## TaCoIr in Imma
vdW-DF-cx results
remark: doubtful: the smearing may have much effect on the result
DOS spin polarization near E_F: -1.55 %
maximum local spin moment: 0.082 μ_B

## SnVS2Se2, nanosheet
DFT (PBEsol) results
remark: doubtful
DOS spin polarization near E_F: 37.37 %
maximum local spin moment: 0.724 μ_B

## cubic GaMo4Se8, -1.6% biaxial strain in the (001) plane
DFT (PBEsol) results
remark: doubtful: the smearing may have much effect on the result
DOS spin polarization near E_F: -18.10 %
maximum local spin moment: 0.150 μ_B

## Co6MnO8 in R-3m
DFT (PBE) results
DOS spin polarization near E_F: 3.91 %

## Ru3AgSi2 in P6/mmm
vdW-DF-cx results
DOS spin polarization near E_F: -8.69 %
maximum local spin moment: 0.472 μ_B

## NiPtCoMn in Imma
DFT (PBEsol) results
remark: doubtful
DOS spin polarization near E_F: -7.35 %

## CeIr3B2 in P6/mmm, on the lattice of LuIr3B2
DFT (PBEsol) results
DOS spin polarization near E_F: 38.66 %
maximum local spin moment: 0.413 μ_B

## Cu3Ni4Co3 in P3m1
DFT (r2SCAN) results
remark: doubtful
DOS spin polarization near E_F: -58.92 %

## NiPtFeMn in Cmmm, at 4.5 GPa
DFT (LDA) results
DOS spin polarization near E_F: -1.47 %
maximum local spin moment: 2.286 μ_B

## CoMoSi in F-43m
DFT (PBE) results
remark: doubtful
DOS spin polarization near E_F: 46.61 %

## NiO, nanosheet, on the lattice of SnO
DFT (PBEsol) results
DOS spin polarization near E_F: -30.68 %

## BaSrRu2O6 in P4/mmm, -0.5% biaxial strain in the (100) plane
DFT (PBEsol) results
DOS spin polarization near E_F: 5.60 %
energy difference ΔE with respect to the unstrained lattice: 0.925 meV/atom
direction-averaged in-plane stress σ_ip (positive for tension): -1.869 GPa

## RuTiPb2O6 in Pmm2, on the lattice of Ba2TiRuO6
DFT (PBEsol) results
remark: doubtful
DOS spin polarization near E_F: 19.02 %
maximum local spin moment: 0.450 μ_B

## Ga2Pd2Ce in P4/nmm, +1.5% biaxial strain in the (110) plane, other dimensions held
DFT (PBEsol) results
DOS spin polarization near E_F: 51.27 %
maximum local spin moment: 0.629 μ_B
energy difference ΔE with respect to the unstrained lattice: 5.770 meV/atom
direction-averaged in-plane stress σ_ip (positive for tension): 3.384 GPa

## Pt3Co3Fe2 in P-4m2, on the lattice of Fe2Co3Ni3
DFT (PBEsol) results
DOS spin polarization near E_F: 6.75 %
maximum local spin moment: 2.551 μ_B

## Co3Cu in R-3m
LDA (VWN) results
DOS spin polarization near E_F: -67.27 %
maximum local spin moment: 1.671 μ_B

## VHfO4 in P2_1/c, -0.8% uniaxial strain along [010]
DFT (PBEsol) results
remark: doubtful: the average over energy may be far from the value at the Fermi level itself, and can even change the other way
DOS spin polarization near E_F: 95.64 %

## AuFe3La2Si4 in P-4m2
DFT (LDA) results
remark: not the ground state
DOS spin polarization near E_F: 17.92 %

## Pt3FeZr2 in R-3m, +5.4% shear strain between [0001] and [1-100]
DFT (PBEsol) results
DOS spin polarization near E_F: -37.88 %
shear stress: 4.207 GPa

## OsMg4N4 in P-43m
LAK results
DOS spin polarization near E_F: -18.64 %
maximum local spin moment: 0.770 μ_B

## MnCrTl2Cl6 in P4/mmm, -3% uniaxial strain along [100], other dimensions held
DFT (PBE) results
remark: doubtful
DOS spin polarization near E_F: 83.21 %

## Pt4GeV in P-6m2
LAK results
DOS spin polarization near E_F: 47.51 %
maximum local spin moment: 1.575 μ_B

## Ge2WCrTe6, nanosheet, +4.8% biaxial strain in its plane
DFT (PBEsol) results
DOS spin polarization near E_F: 12.26 %
maximum local spin moment: 2.958 μ_B
avg. in-plane σ_2D (tension > 0): 2.333 N/m

## TaNb2VO8 in P2/m, -1.5% biaxial strain in the (100) plane, other dimensions held
DFT (PBE) results
DOS spin polarization near E_F: 33.92 %